Simulation summary

Crystal; Case; Method; Remark; q_IAO(Ga) in the ground state [e]
Al2O3-covered, gallium-terminated GaSb(001); "Ga atom (bonded to 2 O at 1.95 Å and 1 Sb at 2.61 Å; 0.4 Å into the GaSb from the interface) in a stack"; DFT-HSE06; one small model of the interface; 0.60
a-Al2O3/a-InGaZn4O7 stack; "Ga atom (bonded to 4 O at 1.82 to 1.90 Å; 3.2 Å from the defect's centre; 3.5 Å into the amorphous InGaZn4O7 from the interface) at an O vacancy with added N (charge +2; spin moment 1 μB; 0.6 Å into the amorphous InGaZn4O7 from the interface) in a stack"; DFT-HSE06; "one small model of the interface; includes a wider rearrangement of the stack"; 0.97
Al2O3/GaN(0001); "Ga atom (bonded to 3 N at 1.95 to 1.97 Å and 1 O at 1.96 Å; 5.3 Å from the defect's centre; 0.8 Å into the GaN from the interface at the Ga face (0001) of GaN) at a Ga vacancy (charge 0; spin moment 3 μB; 6.1 Å into the GaN from the interface at the Ga face (0001) of GaN) in a stack"; DFT-HSE06; "one small model of the interface; the glass has partly ordered"; 0.95